With BLYP, we obtain for CaHgBiF (P4/nmm) a DOS within ~0.2 eV of E_F of 0.204 states/eV per atom.
Calculations on Cu4AgPt (Pm) (-0.5% (001) biaxial strain) with PBE yield a DOS within ~0.2 eV of E_F of 0.290 states/eV per atom.
With PBEsol, we obtain for CuPt (P4/mmm) (pressure: 6 GPa) a DOS within ~0.2 eV of E_F of 0.884 states/eV per atom and an average Fermi velocity of 4.036 10⁵ m/s.
With PBEsol, we obtain for Mo3NbN4 (P2/m) (-1.5% axial strain along [001] at fixed cross-section) a DOS within ~0.2 eV of E_F of 0.459 states/eV per atom, a strain energy per atom of 6.135 meV per atom and a uniaxial stress (tension positive) of -13.08 GPa.
Calculations on FeSi (P213) (on the lattice of RuSi) with RPBE yield a DOS within ~0.2 eV of E_F of 0.893 states/eV per atom, a spin polarization around the Fermi energy of -75.64 % and a largest on-site spin moment of 1.217 μ_B.
With PBE, we obtain for CuGaInO4 (R3m) (+1.5% axial strain along [11-20] at fixed cross-section) a DOS within ~0.2 eV of E_F of 0.278 states/eV per atom, a spin polarization around the Fermi energy of -89.63 %, a largest on-site spin moment of 0.615 μ_B, a strain energy per atom of 1.287 meV per atom and a uniaxial stress (tension positive) of 2.766 GPa.
Calculations on NbHfSr2O6 (P4/mmm) with r2SCAN yield a DOS within ~0.2 eV of E_F of 0.256 states/eV per atom.
Calculations on TiMoN2 (P-3m1) (on the lattice of ZrMoN2) with rev-vdW-DF2 (remark: doubtful) yield a DOS within ~0.2 eV of E_F of 0.332 states/eV per atom.
Calculations on AlCuNb2 (Pmmm) (+2% (001) biaxial strain) with r2SCAN yield a DOS within ~0.2 eV of E_F of 0.644 states/eV per atom, an average Fermi velocity of 3.853 10⁵ m/s and an avg. in-plane stress (+ = tension) of 4.888 GPa.
Calculations on MnV3NbTa (R3m) (+2% (0001) biaxial strain) with PBEsol yield a DOS within ~0.2 eV of E_F of 0.533 states/eV per atom.
Calculations on a sheet of HfVS4 (-0.8% uniaxial strain in its plane, at right angles to a shortest lattice vector) with PBE yield a DOS within ~0.2 eV of E_F of 0.494 states/eV per atom, a spin polarization around the Fermi energy of 94.61 %, a largest on-site spin moment of 1.033 μ_B, a strain energy per atom of 0.578 meV per atom and a σ_2D (uniaxial, tensile positive) of -0.570 N/m.
With PBEsol, we obtain for Hg2Pt (P4/mmm) (under uniaxial strain of -1.5% in the [110] direction) a DOS within ~0.2 eV of E_F of 0.332 states/eV per atom, a strain energy per atom of 0.404 meV per atom and a uniaxial stress (tension positive) of -0.464 GPa.
With PBEsol, we obtain for PtPdNi2Ge4 (Pm) (-1% biaxial strain in the (001) plane) (remark: doubtful: the average over energy may be far from the value at the Fermi level itself, and can even change the other way) a DOS within ~0.2 eV of E_F of 0.301 states/eV per atom.
Calculations on Heusler SnAg2Li with PBE yield a DOS within ~0.2 eV of E_F of 0.240 states/eV per atom and an average Fermi velocity of 11.57 10⁵ m/s.
With PBE, we obtain for WNbMoTaN4 (Pmm2) (sheared by +3% between the [100] and [010] axes) a DOS within ~0.2 eV of E_F of 0.403 states/eV per atom, a strain energy per atom of 4.879 meV per atom and a τ of 4.962 GPa.
Calculations on Cd2SSe (P4/nmm) with PBEsol (remark: doubtful) yield a DOS within ~0.2 eV of E_F of 0.108 states/eV per atom.
With PBEsol, we obtain for AlInSb2 (Pmm2) a DOS within ~0.2 eV of E_F of 0.424 states/eV per atom and an average Fermi velocity of 9.547 10⁵ m/s.
Calculations on Al3Cu3Ni2 (C2/m) with WC yield a DOS within ~0.2 eV of E_F of 0.341 states/eV per atom.
With PBE, we obtain for Ni2SeS (P-6m2) (+1.8% shear strain between [1-100] and [0001]) (remark: doubtful: the average over energy may be far from the value at the Fermi level itself, and can even change the other way) a DOS within ~0.2 eV of E_F of 0.666 states/eV per atom.
Calculations on CsCl-type AuLi (sheared by +1.2% between the [001] and [110] axes) with PBEsol yield a DOS within ~0.2 eV of E_F of 0.245 states/eV per atom, an average Fermi velocity of 11.11 10⁵ m/s, a strain energy per atom of 0.331 meV per atom and a τ of 0.606 GPa.
With PBE, we obtain for AlInPSb (P3m1) a DOS within ~0.2 eV of E_F of 0.081 states/eV per atom.
With GFN1-xTB (tight binding), we obtain for GeSi4C4Sn (Imm2) (-2% (001) biaxial strain) a DOS within ~0.2 eV of E_F of 0.177 states/eV per atom, a strain energy per atom of 8.674 meV per atom and an avg. in-plane stress (+ = tension) of -5.363 GPa.
Calculations on LaB2 (P6/mmm) (+3% (11-20) biaxial strain, out-of-plane dimension fixed) with PBEsol yield a DOS within ~0.2 eV of E_F of 0.621 states/eV per atom, an average Fermi velocity of 5.043 10⁵ m/s and an avg. in-plane stress (+ = tension) of 7.161 GPa.
Calculations on cubic Rb3Bi (Fm-3m) with LDA (VWN) yield a DOS within ~0.2 eV of E_F of 0.033 states/eV per atom.